Calculated properties

Compound; System; Functional; Remark; Energy relative to the bulk rutile (P42/mnm) phase and free NH3 and H2O at 0 K [meV per cation]
unsupported 6-cation-layer slab model of the rutile (P42/mnm) TiO2 (101) surface; 2×1 supercell (50 Å²), on top and bottom faces alike 1 sets each of 3 O replaced by 2 N; r2SCAN+rVV10; "not checked against measurements; these methods wrongly put other TiO2 phases below rutile"; 663.3